First-principles data

SrCrThN₄ (space group No. 11) was studied in r²SCAN, where its average Sr Bader charge equals 1.57 e, its average Cr Bader charge equals 1.73 e, its average Th Bader charge equals 2.48 e and its average N Bader charge equals -1.44 e.